First-principles data

Within HSE06 on r2SCAN geometries, the 48 Zn atoms in Ga-Zn-O in the amorphous phase (Ga:Zn at. ratio 1:2) (no defects, quench #6) (remark: such values missed their lab check; a learned potential made the glass) is found to have a mean size of the quadrupole coupling C_Q of ⁶⁷Zn (over all) of 22.5 MHz, a mean size of the quadrupole coupling C_Q of ⁶⁷Zn (over the 42 bonded to 4 O) of 21.8 MHz and a mean size of the quadrupole coupling C_Q of ⁶⁷Zn (over the 4 bonded to 5 O) of 18.2 MHz.